| crystal | space group | theory | remark | result |
|---|---|---|---|---|
| ordered Hf0.25Zr0.75Bi | Pmmn | r²SCAN+rVV10 | - | ε_2^inter(3 eV) 14; ε_2^inter(5 eV) 11 |
| BaLaCuTeS2 | Cmcm | HSE06 | - | theoretical E_g (direct) 1.74 eV; theoretical band gap in the presence of spin-orbit coupling 1.60 eV; theoretical lowest direct bandgap including spin-orbit interaction 1.66 eV |
| SrRhZn3 | P4/nmm | r2SCAN | - | (ρλ)_max (worst transport axis) 16.9 ×10⁻¹⁶ Ω m² |
| Cs2USb2S6 | C2/m | HSE06 | - | theoretical E_g (direct) 1.88 eV; theoretical band gap in the presence of spin-orbit coupling 1.49 eV; theoretical lowest direct bandgap including spin-orbit interaction 1.63 eV |
| CoIr5Ga6 | Cmmm | r2SCAN | - | Ga 4p electron count per atom (filled states) 2.2; occupied Ga 4p band center relative to the Fermi level -5.33 eV |
| Ca2Pd5Zn2Sb | P4/mbm | r2SCAN | - | lightness (L*) 79; redness (a*) 4; yellowness (b*) 1; chroma in the CIE L*a*b* colour space 4 |
| Ba2MgPd2 | C2/m | r2SCAN | - | volume per atom 29.2 A^3/atom |
| Rh8AuB5 | C2/m | r2SCAN | - | theoretical band-gap energy 0.00 eV |
| BaRhSbO6 | P312 | r²SCAN shifted to the HSE06 gap | - | ordinary refractive index at 589 nm 1.65; refractive index along the c axis at 589 nm 2.39 |
| BiGa3(BO3)4 | R32 | r²SCAN+SOC | - | r2SCAN gap with SOC 3.54 eV |
| RhPtBi2 | P-3m1 | r2SCAN | - | Bi 6p electron count per atom (filled states) 3.0; occupied Bi 6p band center relative to the Fermi level -3.73 eV |
| Li3ReH6 | Cmc21 | r²SCAN shifted to the HSE06 gap | - | theoretical absorption onset relative to the band gap 0.49 eV; direct absorption onset at α = 10 μm⁻¹ 3.16 eV; linear absorption coefficient (direct transitions, 589 nm) 0.00 per μm; photovoltaic efficiency limit of a 0.5 μm film from direct optical transitions 4.8 % |
| NaPbSI | R3m | r²SCAN+rVV10 | - | V_zz(Na) 0.008 ×10²¹ V/m²; asymmetry parameter of the electric field gradient at Na 0.00; Na quadrupolar coupling constant C_Q (absolute value) 0.021 MHz; frequency of the uppermost Na NQR line 0.010 MHz; V_zz(Pb) 1.98 ×10²¹ V/m²; asymmetry parameter of the electric field gradient at Pb 0.00 |
| TlRhBr6 | C2/m | r²SCAN+SOC | - | r2SCAN gap with SOC 1.20 eV |
| Li2Cu(AsO4)(CO3) | P21/m | r2SCAN | - | As quadrupolar coupling constant C_Q (absolute value) 36.3 MHz; frequency of the uppermost As NQR line 18.2 MHz |
| NaPuSn2Cl8 | P-1 | r²SCAN+rVV10 | - | magnetic moment per atom 0.42 μB/atom |
| Ca2Ni4Ge3 | Cmce | r2SCAN | - | ε_2^inter(0.5 eV) 76; ε_2^inter(0.75 eV) 56; ε_2^inter(1 eV) 36; ε_2^inter(1.25 eV) 24; ε_2^inter(1.5 eV) 18; ε_2^inter(2 eV) 14 |
| KMo5O13 | P21 | r²SCAN+U | - | K 3p electron count per atom (filled states) 6.0; band center ε_3p − E_VBM of occupied K states -12.85 eV; Mo 4d electron count per atom (filled states) 3.5; band center ε_4d − E_VBM of occupied Mo states -5.00 eV; O 2p electron count per atom (filled states) 4.8; band center ε_2p − E_VBM of occupied O states -4.22 eV |
| A15 W3Si | - | r2SCAN | metallic, and in good metals electrons carry most of the heat | electronic part of the thermal conductivity at 300 K derived from the electrical resistivity via the W–F law 52 W/m-K; K/G 1.95; longitudinal speed of sound 5.56 km s⁻¹; shear wave velocity 3.07 km s⁻¹; Debye sound velocity v_D 3.42 km s⁻¹; T_Debye 414 K; minimum phonon thermal conductivity 1.1 W/m-K |
| Zr4Ir7Ge6 | Im-3m | r2SCAN | - | ΔH_f -0.84 eV atom⁻¹ |
| jokokuite (MnSO4·5H2O) | - | r²SCAN+U+rVV10 | - | bulk modulus 38 GPa |
| Ag6Al | C2/m | r2SCAN | - | ε_2^inter(3 eV) 4.9; ε_2^inter(5 eV) 3.7 |
| Cs2B12Br12 | R-3 | r²SCAN+rVV10 | - | shear elastic modulus 4.2 GPa; Young's modulus (Y) 11.1 GPa; Poisson's ratio (μ) 0.32; ρ_calc 3.47 g/cm³; bulk modulus −V(∂P/∂V) 10.4 GPa; universal anisotropy 0.80 |
| CaCo(SO4)2 | C2/m | HSE06 | - | theoretical E_g (direct) 5.03 eV |
| RbBiCo2Cl8 | R-3 | r²SCAN+U+rVV10 | - | E_hull 64 meV per atom; ρ_calc 3.60 g/cm³; formation energy with SOC -1.214 eV atom⁻¹ |
| YRh4Sn6 | I-42m | r2SCAN | - | ħω_p 3.00 eV; square root of the mean-square Fermi velocity 3.97 ×10⁵ m/s; electrical resistivity times electron MFP 23.9 ×10⁻¹⁶ Ω m²; lowest plasma frequency ω_p 2.50 eV; highest plasma frequency ω_p in any direction 3.22 eV; ρλ along the most favorable axis 21.2 ×10⁻¹⁶ Ω m² |
| Cs3MnO3 | P-1 | r²SCAN+U | - | elastic tensor component C45 -0.6 GPa; elastic tensor component C46 0.7 GPa; elastic tensor component C56 -7.4 GPa |
| La6Bi3AsTe2 | C2/m | r²SCAN+rVV10 | - | theoretical band-gap energy 0.00 eV |
| K2TlUCl8 | P2/m | HSE06 | - | maximum absolute local magnetic moment on U (atomic-sphere integration) 1.07 μB |
| BiAsN | Cm | r²SCAN+rVV10 | - | mean Bader effective charge Q_B of Bi 0.36 e; mean Bader effective charge Q_B of As -0.34 e; mean Bader effective charge Q_B of N -0.02 e |
| MnAg4Au4 | I4/mmm | r2SCAN | - | magnetic moment per atom 0.00 μB/atom |
| FrAuS | Cmcm | r²SCAN+rVV10 | - | Bader volume averaged over Fr sites 40.2 Å3; Bader volume averaged over Au sites 31.5 Å3; Bader volume averaged over S sites 30.2 Å3 |